Relaxed structures from a DFT study of interstitial C near the interface of amorphous Al2O3 on amorphous InGaZn4O7

They can include metastable forms and reference structures, such as a clean host or a free molecule. Learned potentials proposed many of the starting structures, and made any amorphous part.

A periodic cell (Al52CGa11In11O155Zn44), relaxed in r2SCAN:
274
Lattice="11 0 0 0 11 0 0 0 25.5228" pbc="T T T"
Al 3.625 1.356 0.035
Zn 3.415 4.409 0.128
Zn 0.56 1.361 0.21
O 8.522 7.747 0.156
O 5.404 4.109 0.299
Al 10.681 4.605 0.379
Zn 2.197 7.025 0.429
Zn 10.477 7.908 0.417
Zn 5.073 8.612 0.394
Ga 6.647 0.501 0.516
O 6.973 9.723 0.576
In 7.519 5.831 0.678
O 3.194 8.856 0.802
Zn 8.622 2.289 1.459
O 2.923 5.642 1.499
O 5.991 7.211 1.479
O 3.945 1.887 1.695
O 10.447 1.58 1.855
O 6.845 1.401 2.106
O 7.758 3.989 2.055
O 0.841 7.636 2.096
In 7.733 8.469 2.122
O 10.835 4.491 2.164
In 5.672 3.231 2.302
Zn 4.434 6.523 2.407
Zn 1.305 5.743 2.638
O 8.689 6.624 2.578
Zn 2.346 8.919 2.65
Zn 10.728 10.907 2.808
O 9.524 9.392 2.949
O 1.673 10.701 3.044
Ga 3.047 0.971 3.052
Zn 0.336 2.792 3.192
O 4.835 4.896 3.369
Zn 10.453 7.707 3.538
In 8.934 4.832 3.642
O 3.775 7.928 3.637
O 6.939 9.607 3.653
O 4.402 0.002 3.818
Zn 6.309 0.642 3.845
O 2.166 2.453 3.812
O 5.5 2.523 4.391
Zn 5.252 8.975 4.443
O 1.927 5.482 4.484
Ga 8.64 10.034 4.601
O 10.191 3.376 4.72
In 3.4 3.866 4.711
O 10.282 0.177 4.798
O 0.908 8.384 4.85
Zn 5.721 5.771 4.863
O 9.944 6.309 5.052
Zn 2.593 7.319 5.094
O 7.553 5.029 5.276
Zn 1.008 10.327 5.252
O 7.667 0.457 5.354
O 6.352 7.404 5.578
Zn 4.309 0.556 5.692
In 0.358 4.829 5.778
O 8.921 8.651 5.787
Zn 9.441 1.588 5.915
Ga 8.126 6.876 5.916
O 4.648 4.663 6.125
O 2.458 0.26 6.173
In 6.462 3.252 6.183
O 5.053 9.776 6.21
In 10.745 7.954 6.613
O 1.845 3.59 6.659
O 3.276 7.733 6.841
Zn 6.648 10.808 6.906
O 5.412 1.474 7.041
Zn 1.542 1.658 7.025
O 8.218 2.485 7.14
Zn 5.373 8.17 7.255
O 0.587 6.175 7.442
O 0.79 9.524 7.426
Zn 2.861 9.616 7.389
O 10.728 1.494 7.589
O 8.758 6.908 7.734
Zn 4.701 5.122 8.004
O 6.271 4.043 8.219
Zn 2.365 6.797 8.228
O 6.766 9.611 8.415
Zn 9.728 2.878 8.537
Ga 2 3.837 8.523
O 5.616 6.766 8.54
Zn 4.258 1.187 8.575
Zn 0.075 10.849 8.63
Zn 7.015 2.347 8.781
O 2.584 2.119 8.886
Zn 7.322 5.63 8.852
O 3.87 10.303 8.921
Zn 10.263 5.73 8.952
O 3.131 5.129 9.138
In 8.355 8.515 9.169
O 8.813 4.477 9.338
O 0.417 4.007 9.408
O 9.545 10.142 9.677
O 5.716 1.387 9.928
O 2.373 7.731 9.854
O 8.584 2.042 10.059
Zn 5.71 10.227 10.066
O 10.447 7.149 10.255
O 1.183 10.967 10.25
O 7.546 7.07 10.427
Zn 5.539 7.276 10.399
In 2.862 9.607 10.683
Ga 8.584 0.372 10.807
In 2.161 1.695 10.976
Ga 8.441 3.676 11.097
Ga 1.093 7.261 11.055
Zn 3.482 5.104 11.222
O 4.782 8.84 11.244
O 6.619 3.901 11.333
O 7.215 10.325 11.314
Ga 5.428 2.471 11.377
Zn 0.428 4.395 11.368
Zn 10.804 9.979 11.406
O 3.725 3.182 11.507
Zn 8.996 6.938 11.739
O 3.504 0.311 11.804
O 9.626 4.93 11.834
O 4.954 6.132 11.939
O 1.718 5.763 12.038
O 1.211 8.809 12.042
O 9.791 0.419 12.179
O 0.739 2.661 12.156
O 9.421 8.64 12.641
Zn 6.484 5.294 12.762
O 8.465 2.633 12.863
Zn 4.752 7.836 12.974
Zn 7.759 9.567 13.004
O 5.653 1.613 13.11
Ga 10.195 1.98 13.125
Al 4.141 0.519 13.405
O 8.017 6.218 13.595
Zn 0.03 8.565 13.687
Zn 9.677 5.26 13.787
O 3.023 7.513 13.86
Zn 4.325 3.249 14.04
Al 2.017 6.053 14.011
Ga 7.127 2.409 14.098
Zn 1.588 2.667 14.138
O 6.362 8.307 14.088
O 2.732 4.405 14.21
O 0.23 6.645 14.214
O 3.212 1.645 14.284
O 6.2 4.058 14.318
O 4.249 9.965 14.314
O 0.223 1.228 14.4
O 10.518 3.702 14.396
O 7.225 10.629 14.58
O 1.26 9.606 14.824
Al 2.879 8.901 14.924
Al 7.589 7.294 14.959
Al 5.81 9.743 15.235
Al 0.39 10.98 15.54
O 7.816 1.876 15.746
O 9.079 7.787 15.813
O 9.732 10.396 15.928
Al 8.151 0.166 15.95
Al 5.91 4.754 16.043
O 4.357 5.668 15.981
O 1.834 5.986 15.971
Al 0.193 6.684 16.043
O 4.605 3.224 16.134
Al 10.758 3.741 16.115
Al 2.971 4.41 16.125
O 1.497 3.232 16.249
O 6.833 6.353 16.219
O 5.337 0.14 16.535
O 10.12 5.388 16.602
O 3.215 8.395 16.567
O 6.415 8.883 16.675
Al 9.751 8.938 16.937
O 0.919 0.512 17.05
O 7.407 4.128 16.976
Al 4.845 1.765 17.09
O 0.354 8.17 17.05
O 9.854 2.826 17.253
Al 3.528 6.463 17.381
Al 1.621 1.978 17.527
Al 7.964 2.494 17.523
Al 8.557 5.337 17.549
O 7.754 0.009 17.698
Al 6.432 7.433 17.776
Al 1.95 8.632 17.809
O 3.295 1.529 17.931
O 3.081 4.695 17.911
Al 6.097 10.23 17.952
O 6.171 2.315 18.196
O 5.046 6.505 18.407
O 7.79 6.577 18.572
O 2.448 7.173 18.599
O 9.469 9.375 18.635
O 2.252 10.017 18.815
O 1.099 2.914 18.928
O 5.947 8.798 19.035
O 8.774 1.862 19.111
Al 10.192 3.026 19.113
O 9.163 4.532 19.108
Al 8.95 0.093 19.233
Al 3.343 0.334 19.24
O 5.104 0.128 19.299
Al 2.528 4.165 19.472
Al 5.766 3.063 19.723
O 1.143 5.274 20.046
Al 10.034 8.424 19.996
O 3.973 3.089 20.113
O 6.467 4.665 20.079
Al 5.196 5.906 20.062
O 0.755 8.38 20.087
O 10.701 0.211 20.198
Al 8.186 5.594 20.164
Al 2.036 6.942 20.306
Al 1.201 10.113 20.39
O 9.393 6.913 20.454
Al 5.011 8.632 20.531
O 7.73 10.69 20.509
O 3.562 5.571 20.604
Al 6.108 0.3 20.832
O 2.454 0.406 20.776
O 3.29 8.336 20.948
O 10.529 2.981 20.956
O 5.942 2.031 21.162
O 5.844 7.154 21.152
Al 0.582 4.322 21.383
Al 10.733 1.352 21.649
O 9.572 9.098 21.586
O 5.241 9.975 21.63
Al 4.289 2.628 21.865
O 2.177 3.749 22.029
O 8.341 5.602 22.084
O 1.835 6.66 22.121
Al 9.034 7.335 22.156
Al 8.359 10.254 22.175
O 0.967 10.036 22.337
O 9.261 0.85 22.435
Al 3.256 5.35 22.479
Al 2.356 0.315 22.568
Al 2.962 8.084 22.729
O 3.963 1.149 22.776
O 4.641 4.132 22.799
O 1.056 1.595 22.936
O 10.887 4.871 22.93
O 7.603 8.058 22.893
O 6.882 0.059 23.025
Al 5.954 7.266 23.044
O 4.199 6.84 23.114
O 8.399 3.18 23.208
O 10.421 7.47 23.3
Al 9.166 4.774 23.36
Al 10.646 9.297 23.386
Al 5.077 10.533 23.385
O 3.256 9.851 23.491
Al 8.017 1.33 23.593
C 7.13 3.03 23.558
Al 0.863 6.375 23.663
Al 1.643 3.265 23.757
O 9.002 9.872 23.902
Al 5.818 4.389 24.101
O 2.278 5.099 24.08
O 5.721 8.835 24.109
O 6.491 5.995 24.232
O 1.952 7.867 24.228
Al 7.669 8.896 24.545
O 3.024 2.755 24.761
Al 2.131 9.582 25.018
O 5.059 0.425 25.078
O 0.393 3.194 25.107
O 9.081 4.823 25.137
O 0.315 9.531 25.096
O 8.166 1.325 25.343
O 0.353 6.16 25.436
O 2.175 0.335 25.508

A periodic cell (Al52CGa11In11O155Zn44, charge +1, net moment 1 μB), relaxed in r2SCAN:
274
Lattice="11 0 0 0 11 0 0 0 25.5228" pbc="T T T"
Zn 3.4 4.413 0.11
O 5.321 3.732 0.176
O 8.621 7.789 0.222
Zn 2.247 7.049 0.425
Zn 5.175 8.621 0.36
Ga 6.627 0.497 0.544
Al 10.781 4.672 0.467
Zn 10.528 7.898 0.625
O 7.023 9.724 0.556
Zn 0.637 0.485 0.672
In 7.576 5.812 0.69
O 3.307 8.854 0.774
O 6.037 7.185 1.435
Zn 8.626 2.291 1.505
O 2.992 5.67 1.462
O 3.947 1.835 1.654
O 10.431 1.497 1.841
O 6.853 1.347 2.144
O 7.7 3.974 2.082
O 0.887 7.635 2.131
O 0.066 4.427 2.151
In 7.753 8.44 2.159
In 5.647 3.177 2.313
Zn 4.489 6.53 2.431
O 1.619 10.773 2.532
O 8.735 6.562 2.553
Zn 2.388 8.961 2.639
Zn 1.43 5.75 2.695
Ga 3.022 0.958 2.995
O 9.517 9.358 3.022
Zn 10.704 10.912 3.051
Zn 0.34 2.741 3.19
O 4.828 4.869 3.356
Zn 10.48 7.684 3.618
O 3.744 7.919 3.627
In 8.865 4.8 3.704
O 6.897 9.568 3.656
O 2.152 2.384 3.827
O 4.308 10.937 3.801
Zn 6.248 0.598 3.863
O 5.424 2.474 4.399
O 1.953 5.467 4.532
Zn 5.217 8.941 4.475
O 10.155 3.335 4.689
In 3.392 3.806 4.742
Ga 8.564 9.986 4.658
O 10.249 0.128 4.921
Zn 5.683 5.749 4.88
O 0.891 8.394 4.904
O 9.927 6.284 5.072
Zn 2.576 7.32 5.123
O 7.513 5.018 5.325
O 7.617 0.437 5.359
O 6.314 7.395 5.578
Zn 0.855 10.256 5.599
Zn 4.251 0.552 5.67
In 0.347 4.783 5.782
O 8.884 8.619 5.832
Zn 9.402 1.604 5.935
Ga 8.081 6.854 5.955
O 4.642 4.639 6.139
O 2.422 0.221 6.218
In 6.417 3.224 6.211
O 5.008 9.775 6.222
O 1.86 3.563 6.663
In 10.694 7.87 6.68
O 3.279 7.723 6.862
Zn 6.598 10.819 6.932
O 5.36 1.461 7.026
Zn 1.547 1.655 7.071
O 8.186 2.468 7.16
Zn 5.381 8.165 7.271
Zn 2.928 9.601 7.405
O 0.594 6.12 7.47
O 0.746 9.464 7.494
O 10.717 1.474 7.601
O 8.753 6.89 7.756
Zn 4.684 5.116 8.014
O 6.242 4.025 8.248
Zn 2.352 6.797 8.245
O 6.739 9.591 8.415
Ga 1.983 3.851 8.525
O 5.611 6.752 8.546
Zn 4.248 1.205 8.584
Zn 9.73 2.865 8.551
Zn 0.046 10.845 8.663
Zn 7.025 2.353 8.812
O 2.585 2.14 8.916
Zn 7.298 5.611 8.88
O 3.869 10.321 8.949
Zn 10.255 5.702 8.974
O 3.119 5.129 9.159
In 8.34 8.512 9.176
O 8.798 4.463 9.342
O 0.407 3.983 9.431
O 9.522 10.139 9.708
O 5.709 1.393 9.93
O 2.373 7.739 9.867
O 8.591 2.039 10.081
Zn 5.692 10.23 10.069
O 10.438 7.157 10.242
O 1.167 10.975 10.267
O 7.525 7.069 10.439
Zn 5.518 7.287 10.395
In 2.846 9.619 10.696
Ga 8.568 0.373 10.831
In 2.148 1.708 10.978
Ga 8.443 3.682 11.103
Ga 1.077 7.275 11.051
Zn 3.468 5.117 11.204
O 4.765 8.847 11.249
O 6.618 3.908 11.33
O 7.189 10.333 11.322
Ga 5.428 2.48 11.37
Zn 0.425 4.402 11.379
Zn 10.791 9.993 11.417
O 3.733 3.202 11.588
Zn 8.992 6.943 11.722
O 3.487 0.333 11.806
O 9.622 4.952 11.826
O 4.934 6.136 11.935
O 1.705 5.78 12.044
O 1.191 8.816 12.053
O 9.766 0.413 12.217
O 0.737 2.666 12.163
Zn 6.475 5.311 12.734
O 9.399 8.627 12.652
O 8.464 2.659 12.864
Zn 4.724 7.836 12.958
Zn 7.743 9.558 12.992
O 5.654 1.613 13.1
Ga 10.189 1.993 13.122
Al 4.133 0.55 13.399
O 7.995 6.211 13.6
Zn 0.007 8.586 13.691
Zn 9.674 5.293 13.772
Zn 4.284 3.298 13.935
O 3.005 7.538 13.855
Al 2.007 6.08 13.977
Ga 7.104 2.433 14.07
Zn 1.589 2.69 14.131
O 6.314 8.287 14.093
O 2.716 4.447 14.223
O 0.234 6.667 14.223
O 3.218 1.674 14.302
O 6.162 4.071 14.296
O 4.222 9.986 14.283
O 0.214 1.27 14.417
O 10.537 3.735 14.351
O 7.204 10.598 14.57
O 1.232 9.638 14.829
Al 7.557 7.299 14.936
Al 2.853 8.941 14.889
Al 5.769 9.741 15.202
Al 0.365 0.014 15.543
O 7.797 1.877 15.708
O 8.998 7.842 15.808
Al 8.131 0.173 15.912
O 9.716 10.421 15.923
Al 5.876 4.741 16.016
O 4.38 5.721 15.992
O 1.864 6.039 16
Al 0.216 6.688 16.037
O 4.558 3.259 16.124
Al 10.745 3.766 16.066
Al 2.984 4.441 16.124
O 1.486 3.283 16.251
O 6.91 6.328 16.262
O 5.304 0.146 16.487
O 10.081 5.42 16.525
O 3.183 8.46 16.544
O 6.298 8.88 16.665
O 7.354 4.113 16.944
Al 9.71 8.96 16.919
Al 4.774 1.755 17.015
O 0.303 8.18 17.027
O 0.86 0.553 17.065
O 9.841 2.846 17.188
Al 3.481 6.54 17.341
Al 8.456 5.429 17.376
Al 1.58 2.02 17.513
Al 7.945 2.505 17.467
Al 1.891 8.677 17.741
O 7.735 10.997 17.664
Al 6.436 7.5 17.788
O 3.242 1.509 17.908
O 3.096 4.751 17.92
Al 6.066 10.244 17.907
O 6.12 2.258 18.127
O 4.984 6.691 18.413
O 7.851 6.681 18.548
O 2.386 7.245 18.571
O 9.432 9.349 18.64
O 2.071 10.014 18.825
O 1.051 2.968 18.916
O 8.776 1.893 19.043
Al 10.151 3.097 19.033
O 9.108 4.578 18.975
O 6.123 8.859 19.083
O 5.002 0.064 19.247
Al 8.932 0.12 19.178
Al 3.236 0.286 19.205
Al 2.465 4.223 19.455
Al 5.636 3.084 19.577
O 6.33 4.701 19.791
O 1.09 5.396 19.956
Al 8.056 5.55 19.992
Al 5.114 5.957 20.006
Al 9.843 8.274 19.977
O 3.87 3.095 20.075
O 0.589 8.352 20.195
O 10.614 0.268 20.275
Al 2 7.019 20.273
Al 1.063 10.111 20.42
Al 5.115 8.631 20.524
O 7.739 10.897 20.494
O 3.518 5.583 20.586
Al 6.064 0.336 20.701
O 9.22 6.735 20.73
O 2.411 0.341 20.78
O 10.459 3.132 20.928
O 3.37 8.341 20.89
O 5.885 2.059 21.024
O 5.908 7.104 21.159
Al 0.47 4.531 21.306
O 9.287 9.104 21.456
Al 10.725 1.509 21.61
O 5.359 9.99 21.606
Al 4.298 2.599 21.767
O 7.802 4.681 21.775
O 2.021 3.898 21.974
O 1.862 6.746 22.098
Al 8.422 10.522 22.119
Al 9.194 7.514 22.309
Al 3.216 5.36 22.45
O 0.908 10.105 22.424
O 9.228 1.175 22.526
Al 2.342 0.338 22.574
C 8.137 3.957 22.697
O 10.717 5.28 22.733
Al 3.04 8.088 22.674
O 3.953 1.183 22.753
O 1.078 1.666 22.814
O 4.578 4.065 22.761
O 6.88 0.248 23.008
O 4.227 6.815 23.099
Al 5.992 7.131 23.093
O 7.738 7.603 23.175
O 7.159 3.2 23.302
Al 5.134 10.543 23.337
O 10.561 7.729 23.364
O 3.355 9.813 23.386
Al 7.891 1.532 23.618
Al 0.892 6.493 23.646
Al 10.731 9.466 23.608
Al 1.644 3.251 23.658
Al 9.783 4.232 23.758
O 8.989 9.914 23.809
O 2.256 5.149 24.048
O 5.852 8.82 24.03
Al 5.749 4.194 24.077
O 2.011 7.924 24.223
O 6.416 5.772 24.27
O 0.125 3.464 24.649
Al 7.739 8.841 24.56
O 2.861 2.783 24.811
O 5.091 0.442 25.018
Al 2.32 9.56 24.961
O 2.299 0.315 25.233
O 8.016 1.508 25.32
O 9.12 4.72 25.313
O 0.406 9.646 25.278
O 0.36 6.223 25.414
Al 3.66 1.411 25.485

A periodic cell (Al52CGa11In11O155Zn44, charge +1, net moment 1 μB), relaxed in r2SCAN:
274
Lattice="11 0 0 0 11 0 0 0 25.5228" pbc="T T T"
Al 3.623 1.365 0.05
O 8.513 7.752 0.126
Zn 3.377 4.409 0.154
Zn 0.617 1.391 0.311
O 5.386 4.104 0.309
Al 10.669 4.583 0.367
Zn 10.473 7.918 0.408
Zn 5.039 8.591 0.388
Zn 2.168 7.046 0.451
Ga 6.592 0.526 0.588
O 6.992 9.761 0.585
In 7.542 5.823 0.673
O 3.179 8.87 0.801
O 5.982 7.211 1.448
O 2.907 5.656 1.502
Zn 8.622 2.301 1.567
O 3.949 1.894 1.705
O 10.437 1.581 1.885
O 7.737 3.997 2.071
O 10.823 4.482 2.148
O 0.824 7.647 2.079
In 7.717 8.463 2.127
O 6.834 1.418 2.159
In 5.654 3.252 2.34
Zn 4.429 6.535 2.412
O 8.661 6.604 2.519
Zn 1.282 5.743 2.642
Zn 2.341 8.937 2.664
Zn 10.733 10.898 2.844
O 9.512 9.389 2.942
O 1.67 10.72 2.999
Ga 3.041 0.982 3.068
Zn 0.331 2.804 3.22
O 4.816 4.916 3.382
Zn 10.467 7.735 3.558
O 3.765 7.939 3.633
O 6.924 9.61 3.646
In 8.918 4.854 3.655
O 4.392 0.01 3.831
O 2.162 2.47 3.81
Zn 6.287 0.656 3.892
O 5.476 2.541 4.412
O 1.911 5.494 4.481
Zn 5.239 8.983 4.457
Ga 8.618 10.036 4.598
O 10.173 3.39 4.723
In 3.38 3.878 4.741
O 10.263 0.177 4.805
Zn 5.7 5.788 4.883
O 0.901 8.396 4.858
O 9.938 6.32 5.021
Zn 2.584 7.329 5.098
O 7.54 5.052 5.286
Zn 0.959 10.325 5.34
O 7.653 0.456 5.363
O 6.336 7.425 5.579
Zn 4.294 0.566 5.709
In 0.345 4.84 5.78
O 8.916 8.65 5.768
Zn 9.426 1.588 5.926
Ga 8.106 6.892 5.925
O 4.639 4.68 6.141
O 2.446 0.271 6.178
In 6.449 3.267 6.201
O 5.04 9.788 6.219
In 10.723 7.95 6.632
O 1.844 3.602 6.652
O 3.27 7.743 6.841
Zn 6.636 10.818 6.923
O 5.407 1.482 7.047
Zn 1.542 1.671 7.04
O 8.209 2.495 7.141
Zn 5.373 8.186 7.27
O 0.581 6.177 7.439
O 0.772 9.542 7.407
Zn 2.867 9.623 7.394
O 10.722 1.5 7.583
O 8.772 6.931 7.728
Zn 4.697 5.13 8.022
O 6.262 4.047 8.233
Zn 2.363 6.803 8.226
O 6.761 9.605 8.415
Zn 9.728 2.884 8.537
Ga 1.997 3.85 8.522
O 5.62 6.772 8.54
Zn 4.258 1.197 8.585
Zn 0.072 10.861 8.634
Zn 7.017 2.352 8.789
O 2.583 2.132 8.883
Zn 7.316 5.633 8.868
O 3.868 10.313 8.924
Zn 10.26 5.732 8.959
O 3.122 5.14 9.144
In 8.353 8.524 9.188
O 8.809 4.481 9.333
O 0.412 4.01 9.403
O 9.548 10.15 9.677
O 2.361 7.749 9.842
O 5.72 1.385 9.931
O 8.589 2.045 10.059
Zn 5.707 10.231 10.069
O 10.444 7.16 10.248
O 1.184 10.974 10.247
O 7.545 7.067 10.43
Zn 5.537 7.282 10.399
In 2.862 9.613 10.688
Ga 8.588 0.377 10.81
In 2.163 1.699 10.973
Ga 1.091 7.269 11.049
Ga 8.445 3.678 11.096
Zn 3.482 5.105 11.225
O 4.781 8.844 11.245
O 6.622 3.903 11.329
O 7.225 10.312 11.302
Ga 5.432 2.473 11.377
Zn 0.433 4.395 11.364
Zn 10.808 9.986 11.407
O 3.728 3.183 11.513
Zn 9 6.937 11.737
O 3.501 0.317 11.808
O 9.631 4.933 11.824
O 4.956 6.132 11.934
O 1.716 5.769 12.03
O 1.213 8.814 12.042
O 9.791 0.419 12.185
O 0.745 2.663 12.155
O 9.426 8.637 12.64
Zn 6.487 5.298 12.753
O 8.47 2.634 12.858
Zn 4.753 7.833 12.969
Zn 7.766 9.562 12.995
O 5.658 1.612 13.109
Ga 10.201 1.982 13.125
Al 4.143 0.523 13.407
O 8.021 6.214 13.589
Zn 0.034 8.568 13.685
Zn 9.682 5.26 13.775
O 3.025 7.513 13.85
Zn 4.33 3.254 14.024
Al 2.016 6.056 13.993
Ga 7.131 2.413 14.089
Zn 1.598 2.665 14.128
O 6.362 8.294 14.087
O 2.739 4.412 14.2
O 0.23 6.644 14.206
O 3.224 1.649 14.298
O 6.207 4.061 14.312
O 4.252 9.963 14.308
O 0.23 1.229 14.401
O 10.518 3.699 14.383
O 7.234 10.614 14.574
O 1.264 9.601 14.832
Al 2.885 8.898 14.914
Al 7.597 7.288 14.95
Al 5.813 9.733 15.219
Al 0.397 10.98 15.539
O 7.818 1.87 15.739
O 9.079 7.791 15.812
Al 8.161 0.162 15.935
O 9.743 10.395 15.938
Al 5.914 4.748 16.034
O 4.376 5.682 15.972
O 1.841 5.993 15.961
Al 0.195 6.68 16.031
O 4.615 3.235 16.131
Al 10.757 3.743 16.099
Al 2.978 4.426 16.106
O 1.499 3.246 16.238
O 6.875 6.337 16.231
O 5.343 0.141 16.521
O 10.114 5.388 16.587
O 3.225 8.385 16.559
O 6.393 8.87 16.67
Al 9.754 8.932 16.938
O 7.399 4.116 16.982
O 0.922 0.515 17.052
Al 4.849 1.766 17.07
O 0.354 8.158 17.052
O 9.86 2.824 17.24
Al 3.542 6.478 17.368
Al 1.621 1.989 17.503
Al 7.968 2.489 17.51
Al 8.54 5.351 17.517
O 7.761 10.993 17.684
Al 6.445 7.434 17.777
Al 1.953 8.617 17.786
O 3.294 1.536 17.91
O 3.091 4.71 17.892
Al 6.098 10.218 17.926
O 6.171 2.299 18.2
O 5.054 6.52 18.41
O 7.799 6.58 18.578
O 2.461 7.176 18.602
O 9.466 9.352 18.647
O 2.246 9.997 18.8
O 1.104 2.921 18.915
O 5.98 8.805 19.047
O 8.786 1.854 19.096
Al 10.194 3.029 19.09
O 9.17 4.535 19.093
Al 8.968 0.088 19.191
Al 3.321 0.328 19.197
O 5.077 0.106 19.266
Al 2.525 4.166 19.433
Al 5.755 3.089 19.703
O 1.16 5.267 20.05
Al 10.037 8.413 20.016
O 3.965 3.117 20.087
O 6.468 4.681 20.081
Al 8.187 5.584 20.144
Al 5.203 5.93 20.064
O 0.755 8.355 20.108
O 10.724 0.183 20.157
Al 2.055 6.938 20.307
Al 1.225 10.087 20.37
O 9.362 6.917 20.489
Al 5.037 8.66 20.54
O 7.716 10.716 20.468
O 3.574 5.599 20.616
Al 6.084 0.343 20.746
O 2.466 0.405 20.753
O 10.538 2.959 20.945
O 3.316 8.366 20.964
O 5.918 2.047 21.141
O 5.861 7.173 21.168
Al 0.611 4.287 21.369
Al 10.797 1.32 21.596
O 9.584 9.101 21.626
O 5.323 10.011 21.641
Al 4.246 2.647 21.838
O 2.216 3.728 22.025
O 8.355 5.537 22.106
O 1.841 6.664 22.126
Al 8.276 10.193 22.073
Al 9.036 7.279 22.195
O 0.999 10.026 22.31
O 9.377 0.754 22.425
Al 2.383 0.307 22.548
Al 3.261 5.36 22.479
Al 2.968 8.091 22.738
O 3.98 1.155 22.762
O 4.655 4.133 22.791
O 1.089 1.588 22.906
O 10.896 4.824 22.916
O 7.627 8.111 22.886
Al 5.957 7.265 23.043
O 6.953 0.086 23.11
O 4.206 6.843 23.132
O 8.28 2.995 23.163
Al 9.18 4.634 23.327
O 10.423 7.48 23.309
Al 10.659 9.309 23.333
Al 5.105 10.58 23.386
C 7.114 3.022 23.543
O 3.278 9.859 23.492
Al 1.652 3.248 23.749
Al 0.866 6.369 23.667
Al 8.435 0.753 23.877
O 8.976 9.973 23.984
Al 5.759 4.392 24.134
O 2.272 5.091 24.072
O 5.736 8.831 24.121
O 6.512 5.965 24.203
O 1.952 7.868 24.235
Al 7.624 8.9 24.571
O 3.032 2.759 24.764
O 0.302 9.549 25.048
Al 2.125 9.592 25.011
O 5.059 0.447 25.083
O 0.394 3.171 25.097
O 9.062 4.724 25.094
O 8.106 1.421 25.411
O 0.323 6.146 25.422
O 2.179 0.342 25.513
